Calculated properties

1. As$_6$MoTaW$_4$ [P3m1]: DFT (r2SCAN) volume 17.7 Å³ per atom